Computed values

Formula; Symmetry; Case; Functional; Remark; Result
MgO; -; Na_Mg-Na_Mg, charge -1, spin 1/2, about C2v symmetry, nucleus: Mg with 6 O at 2.09 to 2.11 Å, 3.43 Å from the atom with the most spin, mean of 2 alike; HSE06 hybrid DFT; "HSE06, which gave the structure, may spread the hole too far; the isotropic part lacks core polarization"; "isotropic hyperfine constant a(²⁵Mg) 0.58 MHz; ²⁵Mg axial hyperfine parameter b (A∥ = a + 2b) -0.10 MHz"
WCl5 + Ga(CH3)3 → W(CH3)Cl4 + Ga(CH3)2Cl (gas-phase ligand exchange); -; -; ωB97X-D3(BJ); -; "S(products) − S(reactants) at 298 K and 1 bar 8.5 J/(mol K); vibrational zero-point term in ΔrH 2.7 kJ mol⁻¹"
β-Si3N4(0001) functionalized with 6.0 Si–H bonds per nm² and 6.0 NH per nm²; -; one impact of a neutral 25 eV Ar atom, incident along the normal, on a line that passes 0.10 Å from H 0.6 Å above the top and 0.53 Å from N 0.2 Å below the top, slab at 0 K, depths below the host's highest atom, negative above it; r2SCAN molecular dynamics; one trajectory, not a mean; "slab kinetic energy at 210.8 fs 5.55 eV; slab kinetic energy at 251 fs 5.80 eV"
a shorted capacitor of wurtzite Al0.67Sc0.33N (0001) between Au(001) electrodes; -; 8 cation planes thick, ordered alloy with zigzag chains of the rarer cation, fcc Au strained to fit the film, abrupt single-domain model, at the interface that the polarization points toward; r2SCAN+rVV10; not checked against measurements; "areal number density of film Al to electrode Au contacts 9.6 per nm²; closest Al(film)···Au(electrode) contact 2.57 Å; average length of interfacial contacts between Al atoms of the film and Au atoms of the electrode 2.72 Å; areal number density of film Sc to electrode Au contacts 9.6 per nm²; closest Sc(film)···Au(electrode) contact 2.72 Å; average length of interfacial contacts between Sc atoms of the film and Au atoms of the electrode 3.09 Å"
monoclinic HfO2; P2_1/c; Y_Hf-H_i, charge -1, spin 1/2, about C1 symmetry, nucleus: O with 4 Hf at 2.12 to 2.29 Å, 2.13 Å from the atom with the most spin; r2SCAN on HSE06 geometries; this charge is never the stable one; "¹⁷O nuclear quadrupole coupling e²Qq/h -0.35 MHz; atomic spin population (Voronoi partitioning) 0.083 electrons"
β-SiC; -; point defect Co_i, charge +1, 2 unpaired electrons, no free-carrier scattering, 1e20 defects/cm³; HSE06 (partly with r2SCAN force constants) + T-matrix and Boltzmann transport; "the same calculation in r2SCAN missed its lab check on dopants that give free carriers; the defect's scattering is probably a little low; leaves out scattering by the defect's spin or reorientation; from a small supercell, whose images affect the defect strongly"; "avg. phonon-defect relaxation rate 1/τ_def (f = 2 THz) 0.57 ns⁻¹; avg. phonon-defect relaxation rate 1/τ_def (f = 3 THz) 5.4 ns⁻¹; avg. phonon-defect relaxation rate 1/τ_def (f = 4 THz) 90 ns⁻¹; avg. phonon-defect relaxation rate 1/τ_def (f = 6 THz) 180 ns⁻¹; avg. phonon-defect relaxation rate 1/τ_def (f = 8 THz) 80 ns⁻¹; avg. phonon-defect relaxation rate 1/τ_def (f = 12 THz) 92 ns⁻¹"
luzonite-type Ga0.75Al0.25As; -; point defect Mn_Al, an ordered alloy; r2SCAN with HSE06 band edges; "not converged with the cell's size; less sure for a partly filled d or f shell; this method missed its lab check"; "(0/-) CTL above the VBM 0.25 eV; (0/-) CTL below the CBM 1.42 eV"
ordered In0.25Al0.75P; P-43m; point defect C_P, an ordered alloy, with the pure elements as reservoirs; HSE06 hybrid DFT; not checked against measurements; "defect formation enthalpy with the Fermi energy at midgap 2.48 eV; preferred defect charge q with the electron chemical potential at mid-gap -1 e; ΔEf(q = -1) with the Fermi energy at the VBM 3.68 eV"
short-circuited TiN(111)/Pca2_1-Hf0.5Zr0.5O2(001)/TiN(111) heterostructure with each electrode terminated by its Ti plane; -; 8 cation planes thick, ordered alloy, rock-salt TiN strained to fit the film, single domain, polarization counted from cubic fluorite, with Al in place of all the outermost cations and 1/2 O removed for each outermost cation at its top interface, at the bottom electrode; PBEsol on r2SCAN+rVV10 geometries; "the same calculation in r2SCAN+rVV10 missed its lab check; an interface reacted; includes any change in the interface's bonding"; change in the interfacial barrier EC − EF on ferroelectric switching (P away from minus toward the electrode) 0.45 eV
amorphous Ga-Zn oxide (Ga:Zn = 2:1); -; "O atom (bonded to 2 Ga and 1 Zn; 1.60 Å from the defect) at interstitial H (charge +1; as a hydroxyl; nearest metals Ga at 2.3 Å, Zn at 2.4 Å, Ga at 2.5 Å, Ga at 2.5 Å and Zn at 2.6 Å)"; HSE06 on r2SCAN geometries; "such values missed their lab check; a learned potential made the glass; the sign means little, as η is near 1"; C_Q (e²qQ/h) of ¹⁷O -3.98 MHz
clean Si-Co-Si trilayer-terminated CoSi2(111); -; "surface Co atom (bonded to 5 Si, and to O of the adsorbate; 0.5 Å below the adsorbate-free surface's top heavy atom) beside reacted RuO4 (split into O3Ru (on Co and Si) and O (on Co and Si)), coverage 0.91 per nm²"; RPBE ΔSCF on r2SCAN+rVV10 geometries; "its lab check passed, but had no case like this; other products may be lower"; ΔBE(Co 2p3/2) vs. the substrate peak -0.37 eV
an extra Al atom in amorphous Ge2As3Se5; -; Fermi level at mid-gap; r2SCAN+rVV10 on r2SCAN geometries; "not checked against measurements; a learned potential made the glass; the guest binds to a flaw of the glass in some cells"; energetically favoured charge state 1 e
otherwise bare InAs(110); -; "reaction C2H5* → H* + C2H4(g) (β-hydride elimination; the group's β H atom goes to a surface As atom that is three or more bonds from its site) at two bonded surface atoms (In-C2H5 and bare As), 1.57 nm² cell"; r2SCAN+rVV10; -; H-As bond length of the newly formed bond in the product 1.51 Å
galena (PbS); -; point defect Re_Pb, in the growth that favours it most, with chemical potentials relative to the elements of 0 eV for Re and -0.31 eV for Pb; r2SCAN+rVV10 with HSE06 band edges; not checked against measurements; "ΔEf(q = +5) with the Fermi energy at the VBM 1.37 eV; ΔEf(q = +2) with the Fermi energy at the VBM 1.28 eV; defect formation enthalpy with the Fermi energy at midgap 2.09 eV"
R3m InGaZnO4 with Si substituted for 4% of the Zn atoms (4.9×10²⁰ cm⁻³); -; crystal with Ga and Zn in separate layers, periodic array of neutral dopants, at the undoped r2SCAN lattice, site symmetry m, no spin-orbit coupling; r2SCAN meta-GGA; not checked against measurements; "Fermi velocity relative to that of the undoped band, corrected for supercell zone folding 0.99; spectral weight retained by the unfolded band at EF 96 %; projection of the band onto Si atoms at the Fermi surface 0.1 %; wavefunction weight of the undoped band on the replaced atom at kF 0.3 %"
product complex of the gas-phase ligand exchange Cu(iPr-amd) + Al(C2H5)3 → Cu(C2H5) + Al(iPr-amd)(C2H5)2; -; "singlet; iPr-amd: N,N'-diisopropylacetamidinate"; PBE0-D3(BJ)//ωB97X-D3(BJ); not checked against measurements; H_rel (298 K, separated reactants as zero) -240.4 kJ mol⁻¹
W-site Al substitution at the coincidence interface joining tetragonal WSi2(110) to Si-terminated 3C-SiC(111); -; most stable site, one solute atom per 0.71 nm², matched at 4:9 surface cells, rotated by 0.2°, SiC strained by -1.7% and -2.5%; r2SCAN meta-GGA; an idealized interface, with no sites tried inside the SiC; "shortest Al–Si interatomic distance involving the solute 2.59 Å; shortest Al–W interatomic distance involving the solute 3.13 Å; shortest Al–C interatomic distance involving the solute 3.25 Å; Bader charge of solute Al 1.78 e; atomic volume of the Al solute (Voronoi) 15.1 Å³"
near-interfacial O_i defect in an a-ZrO2/a-Al2O3 stack; -; 4.4 Å into the amorphous ZrO2 from interface 2, bonded to 2 O + 1 Zr at charge +2, bonded to 3 Zr at charge -2, Fermi level at the VBM of amorphous ZrO2, against O2 molecules; HISS; "one site in one model; includes a wider rearrangement of the stack; the defect moves or rebonds away from this site; its depth differs with its charge; not checked against measurements"; E_form(q = -2) 5.36 eV
α-Al2O3; R-3c; Ca on Al's site next to Hf on Al's site, charge -1, spin 1/2, about C3 symmetry, nucleus: O with 2 Al at 1.81 to 1.82 Å, 1 Hf at 2.13 Å and 1 Ca at 2.29 Å, 2.13 Å from the atom with the most spin, mean of 3 alike; HSE06 hybrid DFT; -; "Fermi contact hyperfine coupling a_iso of ¹⁷O -4.06 MHz; ¹⁷O dipolar hyperfine coupling T (A∥ = a_iso + 2T) -2.87 MHz; ¹⁷O nuclear quadrupole coupling e²Qq/h -3.41 MHz; η 0.64; atomic spin population (Voronoi partitioning) 0.035 electrons; integrated p spin density inside the atomic PAW sphere 0.007 electrons"
•N≡Ga3 dangling bond with an added F, near the interface of Al2O3 on Al0.25Ga0.75N(0001); -; 1.2 Å into the Al0.25Ga0.75N from interface 2, the N face, (000-1), of Al0.25Ga0.75N against Al2O3; r2SCAN meta-GGA; "one site in one model; the site was built around H, so may be tight; a lower structure may be missing; not checked against measurements"; "Eb(F) at constant q = 0 (vs. free F atom, Eb > 0 means bound) 2.73 eV; E_bind(F) (relative to the isolated atom, εF at the VBM of Al0.25Ga0.75N, positive if exothermic) 2.73 eV"
α-cristobalite SiO2(101) with 4.9 single silanols per nm²; -; band of the O-H stretch of OH bonded to Si (one mode per cell) at the reacting site before the step O-MoOCl3* + H2O → O-MoOCl2(OH)* + HCl (earlier: MoOCl4 binds at O-H and loses Cl as HCl), 1.6 nm² cell; r2SCAN+rVV10; -; "average length of the stretching bonds 0.962 Å; Cartesian interatomic force constant along the bond 49.7 eV/Å²"
AlAs; -; C_As-H_i, charge -2, C2v symmetry, local vibrational mode: the 8th highest of 14, mostly of atoms other than the defect's H and C, in a phonon gap; r2SCAN meta-GGA; -; "kinetic energy distribution (KED) fraction for the more strongly contributing of 2 Al atoms located 1.98 Å from the defect C 0.18; proportion of the vibrational mode's kinetic energy carried by an Al neighbour 1.98 Å away from the C of the defect (lesser share of 2 such neighbours) 0.18; kinetic energy distribution (KED) fraction for the more strongly contributing of 2 Al atoms located 1.79 Å from the defect H 0.10; proportion of the vibrational mode's kinetic energy carried by an Al neighbour 1.79 Å away from the H of the defect (lesser share of 2 such neighbours) 0.09"
fluorine incorporated in place of oxygen in an amorphous oxide of In, Ga and Zn in the atomic ratio 1:2:1; -; at an O site originally bonded to Ga at 1.84 Å, Ga at 1.93 Å, In at 2.10 Å, Zn at 2.30 Å; r2SCAN meta-GGA; "a learned potential made the glass; not checked against measurements; one site in one model"; Fermi level, counted upwards from the conduction band minimum, at which the ion takes two electrons and parts into a neutral O vacancy and a distant ion (charge +1) 0.49 eV
O-vacancy defect near the interface of an amorphous Y2O3 film on amorphous SiO2; -; 2.7 Å into the amorphous Y2O3 from interface 1, at a site bonded to 4 Y; TASK; "one site in one model; a metastable level in HSE06; the defect moves or rebonds away from this site; a nearby site is lower; a lower state of another sort isn't counted; a lower structure may be missing; the same calculation in HSE06 missed its lab check"; E(+2/+1) − EV, with EV of amorphous Y2O3 4.40 eV